Calculated properties

[r2SCAN+rVV10] amorphous Ge15Te50Se35 (remark: a learned potential made the glass): static dielectric constant = 16.9
[r2SCAN] amorphous Hf86Zr14 oxynitride with 20% N (remark: a learned potential made the glass): static dielectric constant = 22.835
[r2SCAN] a-Ge0.33Sb0.2Se0.47 (remark: a learned potential made the glass): static dielectric constant = 25.774
[r2SCAN] amorphous (SiO2)0.778(La2O3)0.072(ZrO2)0.111(P2O5)0.039 (remark: a learned potential made the glass): static dielectric constant = 6.941
[r2SCAN] a-SiAlCaOxNy (Si:Al:Ca = 44:33:23, O:N = 50:50) (remark: a learned potential made the glass): static dielectric constant = 9.338
[r2SCAN] a-Si0.54Ca0.27La0.19O1.635 (remark: a learned potential made the glass): static dielectric constant = 9.479
[r2SCAN] a-Nb0.59Ti0.24Ta0.11Ba0.06O2.29 (remark: a learned potential made the glass): static dielectric constant = 23.324
[r2SCAN] amorphous Hf53Sc27Si11Zr9 oxide (remark: a learned potential made the glass): static dielectric constant = 17.385
[r2SCAN] a-In0.4Sn0.31Si0.29O1.8 (remark: a learned potential made the glass): static dielectric constant = 11.381
[r2SCAN] amorphous As5S76Se19 (remark: a learned potential made the glass): static dielectric constant = 5.199
[r2SCAN] a-Ge0.22Te0.43S0.35 (remark: a learned potential made the glass): static dielectric constant = 13.429
[r2SCAN] amorphous Si90Al10 oxynitride with 67% N (remark: a learned potential made the glass): static dielectric constant = 7.583
[r2SCAN] amorphous Sn54Zn46 oxide (remark: a learned potential made the glass): static dielectric constant = 14.854
[r2SCAN] amorphous Zn40In34Sn26 oxide (remark: a learned potential made the glass): static dielectric constant = 15.260
[r2SCAN] amorphous As27Ge21Si18Se34 (remark: a learned potential made the glass): static dielectric constant = 14.721
[r2SCAN] a-Si0.62B0.26Ge0.12O1.87 (remark: a learned potential made the glass): static dielectric constant = 4.029
[r2SCAN] a-SiAlOxNy (Si:Al = 78:22, O:N = 67:33) (remark: a learned potential made the glass): static dielectric constant = 6.262
[r2SCAN] amorphous Al36La33Hf31 oxynitride with 26% N (remark: a learned potential made the glass): static dielectric constant = 19.042
[r2SCAN] amorphous Sn64Si24Ga12 oxide (remark: a learned potential made the glass): static dielectric constant = 11.218
[r2SCAN] amorphous Hf60Al21Zr11Si8 oxide (remark: a learned potential made the glass): static dielectric constant = 15.197
[r2SCAN] amorphous Zr68La32 oxynitride with 29% N (remark: a learned potential made the glass): static dielectric constant = 26.581
[r2SCAN] amorphous Zr52Pb48 oxide (remark: a learned potential made the glass): static dielectric constant = 22.992
[r2SCAN] a-Ga0.72Zr0.28O1.64 (remark: a learned potential made the glass): static dielectric constant = 14.157
[r2SCAN] amorphous Zn54Sn46 oxide (remark: a learned potential made the glass): static dielectric constant = 14.277